Calculations on Li1 O2 (space group #113) with r²SCAN yield a formation energy of -0.93 eV per atom. Calculations on Sb1 Sc2 Te1 (space group #166) with r²SCAN yield a formation energy of -1.24 eV per atom. With PBEsol, we obtain for Cs2 Ge1 O3 (space group #173) a formation energy of -1.76 eV per atom. Calculations on Au1 Bi1 Te1 (space group #15) with r2SCAN+rVV10 yield a formation energy of -0.12 eV per atom. With HSE06, we obtain for La3 O6 Sc1 (space group #148) a formation energy of -3.57 eV per atom. Calculations on Sc3Rh4Sb3 (space group Imm2) with r²SCAN yield a formation energy of -1.02 eV per atom. Calculations on rock-salt SnP with PBEsol yield a formation energy of -0.07 eV per atom. With r2SCAN+rVV10, we obtain for As2 P1 Ru3 Ti3 (space group #174) a formation energy of -0.90 eV per atom. With r²SCAN, we obtain for Ga9 Mg3 O16 (space group #115) a formation energy of -2.23 eV per atom. Calculations on Cd2 Mg1 Sb4 Zn1 (space group #7) with HSE06 yield a formation energy of -0.16 eV per atom. With r²SCAN, we obtain for Ca1 N4 Ta2 (space group #12) a formation energy of -1.35 eV per atom. Calculations on Ag1 As1 Ga2 P4 (space group #121) with HSE06+D3 yield a formation energy of -0.12 eV per atom.